Q: What does vdW-DF3-opt1 give for hexagonal CdMoN2 (space group P6_3mc)?
A: The volume is 12 Å³ per atom.